compound & case & method & remark & transition-state energy relative to the gas-phase reactant [eV] & transition-state energy relative to that on the clean surface, both referenced to the gas phase [eV] \\
\hline
scission of surface-bound Rh(CH2CHCH2)(CO)2 into surface-bound Rh(CH2CHCH2)(CO) and CO on Rh(111) predosed with O to 7.9 atoms/nm² & slab cell with a surface area of 1.01 nm² & rev-vdW-DF2 & this method missed its lab check on clean surfaces' barriers; the saddle has no imaginary mode on a rigid slab; the layer rearranges into a higher form than its reference, and a lower one may exist; the search may have missed a lower arrangement of the layer & -1.51 & 1.51 \\